Crystal; Symmetry; Method; Remark; net magnetization [μB/atom]
umangite (Cu3Se2); -; DFT (r2SCAN); the magnetic order is undecided; 0.11
triclinic Ca16CrSi7O32; P1, no. 1; DFT (r2SCAN); the magnetic order is undecided; 0.04
Hf2Rh; Fd-3m; r2SCAN+rVV10; -; 0.00
monoclinic PbZn11Mo12O48; C2, no. 5; hybrid DFT (HSE06); -; 0.00
monoclinic Hf2TiO6; P21/c, no. 14; DFT (r2SCAN); -; 0.00
CrUSe4; P21/m; r2SCAN+rVV10; -; 0.00
monoclinic Nb3Be2B4; C2/m, no. 12; DFT (r2SCAN); -; 0.00
TbPd2Sn; Fm-3m; DFT (r2SCAN); 4f moments left out; 0.00
monoclinic As2Te2Se; C2/m, no. 12; r2SCAN+D4; -; 0.00
cubic Zr6Co16Ge7; Fm-3m, no. 225; DFT (r2SCAN); -; 0.00
monoclinic AgBi5Nb4O18; Cm, no. 8; r2SCAN+rVV10; -; 0.00
cubic Ba2HoSbO6; Fm-3m, no. 225; r2SCAN+rVV10; 4f moments left out; 0.00
Ag4SnSe5; I4/m; r2SCANh; -; 0.00
hexagonal WP; P-6m2, no. 187; DFT (r2SCAN); -; 0.00
α-GaGeTe; -; r2SCAN+rVV10; -; 0.00
MgZn2S3; Cc; DFT (r2SCAN); -; 0.00
orthorhombic Hf3SnC; Cmcm, no. 63; DFT (PBEsol); -; 0.00
orthorhombic Dy2Au3Ga5; Cmc21, no. 36; DFT (r2SCAN); 4f moments left out; 0.00
tetragonal DyBiTe; P4/nmm, no. 129; r2SCAN+rVV10; 4f moments left out; 0.00
monoclinic ZnBiSb; C2/m, no. 12; DFT (r2SCAN); -; 0.00
Ta11Pt4; P42/mnm; DFT (r2SCAN); -; 0.00
monoclinic ordered Mg0.4Cd0.2Zn0.4S; Cm, no. 8; DFT (r2SCAN); -; 0.00
tetragonal Hf2TcIn; P4/mmm, no. 123; r2SCAN+rVV10; -; 0.00
trigonal YSc2N3; P-3m1, no. 164; r2SCANh; -; 0.00
orthorhombic TaVW; Imma, no. 74; DFT (r2SCAN); -; 0.00
tetragonal Li2GaBS4; I-4, no. 82; DFT (r2SCAN); -; 0.00
triclinic Bi15InNb16O64; P1, no. 1; DFT (r2SCAN); -; 0.00
monoclinic KLa2NbO6; C2/m, no. 12; DFT (r2SCAN); -; 0.00
tetragonal Rh2VSn; I4/mmm, no. 139; DFT (r2SCAN); the magnetic order is undecided; 0.47
orthorhombic CrSn15O32; Fmmm, no. 69; B3LYP; the magnetic order is undecided; 0.04
orthorhombic Mn2CoAl2B2; Cmmm, no. 65; DFT (r2SCAN); -; 0.00
monoclinic TaReO6; P21/m, no. 11; r2SCAN+rVV10; -; 0.00